Calculated properties

According to PBE0-D3(BJ)//ωB97X-D3(BJ), the gas-phase dissociative electron attachment e⁻ + BMe3(thf) → BMe2(thf)⁻ (as loosely held pieces) + CH3 (thf: tetrahydrofuran) (remark: not checked against measurements) has a thermodynamic threshold (T = 0 K) of 4.34 eV. According to PBEsol on r2SCAN geometries, vacancy-mediated migration of Bi in copper dialuminide (CuAl2) [I4/mcm, tetragonal] (replacing aluminum, with an aluminum-site vacancy as its partner) (remark: the same calculation in r2SCAN missed its lab check; an upper bound) has an activation energy of diffusion at a fixed vacancy concentration of 0.45 eV.